rVV10 run on orthorhombic Sr2Mg2PdPtSi4 in C222, biaxially strained by +2.25% in the (100) plane, cell otherwise fixed finished: D(E) averaged from about 0.2 eV below to about 0.2 eV above EF = 0.348 states/eV per atom, E(ε) − E(0) = 11.09 meV atom⁻¹, direction-averaged in-plane stress σip (positive for tension) = 3.786 GPa